* Li2AgPuBr8 (space group P-1): r²SCAN+rVV10 me* at 2° from [1−10] 0.46 m0, electron effective mass at 20° from c* 5.8 m0, me* at 17° from [111] 38 m0
* BaSb (space group P-62m): r²SCAN+rVV10 elastic modulus c11 50.3 GPa, elastic modulus c12 26.5 GPa, elastic modulus c13 21.3 GPa, elastic modulus c33 45.1 GPa, elastic modulus c44 21.1 GPa
* Ta4Rh5Zn (space group P4/mmm): r2SCAN shear modulus 80.4 GPa, modulus of elasticity 217 GPa, Poisson coefficient 0.35, density 14.3 g/cc, bulk modulus 238 GPa, universal anisotropy index A^U 0.40
* CaYMg2Au4 (space group R-3m): r2SCAN average interband ε₂ between 800 and 2500 nm 33
* Ho2Te5 (space group Cmcm): r²SCAN+rVV10 occupation n_5d per Ho atom 2.0, occupation n_5s per Te atom 1.8, occupied Te 5s band centre relative to EF -11.47 eV, occupation n_5p per Te atom 4.3, occupied Te 5p band centre relative to EF -3.13 eV
* Mn2InCr3Se8 (space group R-3m): r2SCAN atomic volume 22.6 Å^3/atom
* Li2SnS3 (space group C2/c): r2SCAN effective mass of electrons 1.00 m0
* TiP2S6 (space group Fdd2): HSE06 calculated energy band gap 2.38 eV
* Ca4LaTe5 (space group I4/mmm): r²SCAN+rVV10 ratio of absorption cross-section to particle volume for a small sphere suspended in water at wavelengths of 400 to 700 nm 2.3 μm²/μm³, ratio of absorption cross-section to particle volume for a small sphere suspended in water at wavelengths of 700 to 1350 nm 5.5 μm²/μm³
* MgAlTiS4 (space group Imma): r2SCAN E_f -1.46 eV per atom
* La2Ir4ZnAs3 (space group P-4m2): r2SCAN shear modulus 62.1 GPa, modulus of elasticity 165 GPa, Poisson coefficient 0.33, density 12 g/cc, bulk modulus 163 GPa, universal anisotropy index A^U 0.14
* K2CrI4 (space group I4/mmm): r²SCAN+U+rVV10 D(EF) 0.10 per eV per atom